Cl-passivated Ge(100)-(2×1), one Cl per dimer atom, with 6.3 O per nm² adsorbed, 1.28 nm² cell
functional: r2SCAN+rVV10
remark: a rebuilt layer, which a real surface needn't reach; from a provisional projection
avg. O-Ge ICOHP (added O bonded to 2 Ge, ≥1 of them over 0.6 Å above it): -7.25 eV
mean ICOBI per O–Ge bond for added O coordinated to 2 Ge and lying more than 0.6 Å below at least one of them: 0.77